crystal; space group; system; theory; remark; result
Be4SO3; Amm2; -2% biaxial strain in the (001) plane; r²SCAN+D3(BJ); -; "energy relative to the unstrained cell 7.933 meV/atom; mean in-plane stress, positive in tension -7.444 GPa"
rhombohedral TlSbF6; R-3m, No. 166; +3% shear strain between [1-100] and [11-20]; DFT (PBEsol); -; "energy relative to the unstrained cell 0.283 meV/atom; shear stress 0.185 GPa"
monoclinic Al3GaN3P; Cm, No. 8; -3% biaxial strain in the (010) plane; PET-MAD-S 1.6 (machine-learned potential); -; "energy relative to the unstrained cell 22.26 meV/atom; mean in-plane stress, positive in tension -9.312 GPa"
rhombohedral In5As4Sb; R3m, No. 160; -1.5% uniaxial strain along [11-20]; PET-MAD-S 1.6 (machine-learned potential); -; "energy relative to the unstrained cell 1.334 meV/atom; uniaxial stress, positive in tension -0.948 GPa"
BaAg2Br8; I422; +2% uniaxial strain along [110]; r2SCAN meta-GGA; doubtful: it relaxed to a cell whose proportions differ from the given one's by over 8%; "energy relative to the unstrained cell 0.846 meV/atom; uniaxial stress, positive in tension 0.390 GPa"
rhombohedral Al2ScYN4; R3m, No. 160; -1.6% biaxial strain in the (10-10) plane; DFT (PBEsol); -; "energy relative to the unstrained cell 7.953 meV/atom; mean in-plane stress, positive in tension -7.575 GPa"
cubic Cu2O; Pn-3m, No. 224; +1.5% shear strain between [110] and [001]; r²SCAN+D3(BJ)-ATM; -; "energy relative to the unstrained cell 0.048 meV/atom; shear stress 0.081 GPa"
trigonal RhAgRb2H6; P-3m1, No. 164; -4.5% biaxial strain in the (0001) plane, other dimensions held; r2SCAN meta-GGA; -; "energy relative to the unstrained cell 10.85 meV/atom; mean in-plane stress, positive in tension -2.629 GPa"
Ga3PAs2; P3m1; +0.5% uniaxial strain along [0001]; r2SCAN meta-GGA; -; "energy relative to the unstrained cell 0.211 meV/atom; uniaxial stress, positive in tension 0.749 GPa"
tetragonal ZnMgS2; I-42d, No. 122; +3% uniaxial strain along [110]; PET-OMat-S (machine-learned potential); -; "energy relative to the unstrained cell 3.865 meV/atom; uniaxial stress, positive in tension 1.902 GPa"
rhombohedral Ga3In2As4Sb; R3m, No. 160; -1% biaxial strain in the (0001) plane; PET-OMAD-S (machine-learned potential); -; "energy relative to the unstrained cell 1.687 meV/atom; mean in-plane stress, positive in tension -1.079 GPa"
rhombohedral Ag4SrSb2; R-3m, No. 166; +3% uniaxial strain along [11-20]; PET-OMat-S (machine-learned potential); -; "energy relative to the unstrained cell 2.443 meV/atom; uniaxial stress, positive in tension 1.296 GPa"
ZrFeRhGa; F-43m; +1.5% biaxial strain in the (001) plane; HSE06 hybrid DFT; -; "energy relative to the unstrained cell 7.092 meV/atom; mean in-plane stress, positive in tension 5.137 GPa"
orthorhombic BaS2; Immm, No. 71; +3.6% biaxial strain in the (010) plane, other dimensions held; GAM; -; "energy relative to the unstrained cell 16.58 meV/atom; mean in-plane stress, positive in tension 2.220 GPa"
AlB2; P6/mmm; +2.4% uniaxial strain along [11-20], other dimensions held; MACE-MPA-0 (machine-learned potential); -; "energy relative to the unstrained cell 5.916 meV/atom; uniaxial stress, positive in tension 9.021 GPa"
rhombohedral IrSrGe2; R-3m, No. 166; +0.75% biaxial strain in the (0001) plane; PET-OMAD-S (machine-learned potential); -; "energy relative to the unstrained cell 1.618 meV/atom; mean in-plane stress, positive in tension 1.666 GPa"